When AuSBr [P-1, No. 2] is calculated with PET-MAD-S 1.6+D3(BJ) (machine-learned potential), the volume is 26 Å³ per atom.
When RbOsF6 [R-3m, No. 166] is calculated with DFT-r2SCAN, the volume is 16 Å³ per atom.
We ran DFT-r2SCAN on InFeF6 [P-1, No. 2] (-1% [11-20] uniaxial strain) and found that its volume is 13 Å³ per atom.
We ran SCAN+rVV10 on NaIn2I3 [Immm, No. 71] (-4.5% isotropic strain within the (010) plane) and found that its volume is 36 Å³ per atom.
We ran DFT-HSE06 on Ti2V3Fe [R-3m, No. 166] and found that its volume is 14 Å³ per atom.
We ran DFT-PBEsol on InMoO4F [C2/m] (-3% uniaxial strain along [001]) and found that its volume is 17 Å³ per atom.
When Na2LiAgBe4Sb4 [C2/m, No. 12] is calculated with DFT-PBEsol, the volume is 20 Å³ per atom.
When LiFeBr4 [I-4, No. 82] is calculated with DFT-HSE06, the volume is 35 Å³ per atom.
When Cs2MoOF5 [I4mm, No. 107] is calculated with r2SCAN+D3(BJ)-ATM, the volume is 21 Å³ per atom.
When Si5C [I-4m2, No. 119] (+1.5% isotropic strain within the (001) plane) is calculated with PET-OMAD-S (machine-learned potential), the volume is 17 Å³ per atom.
We ran DFT-r2SCAN on CaIr2SiGe [I4mm, No. 107] and found that its volume is 17 Å³ per atom.
We ran B3LYP+SOC on InGa3As2Sb2 [Amm2, No. 38] (under 4 GPa pressure) and found that its volume is 27 Å³ per atom.